DFT results

revPBE predicts that GeO$_4$Si (Cmmm, no. 65) (ε$_{biax}$ = -2% in the (100) plane) has a theoretical smallest direct gap of 3.702 eV.

MACE-MPA-0 (machine-learned potential) gives SrSnO3 (Imma) an enthalpy of formation of -2.38 eV/atom.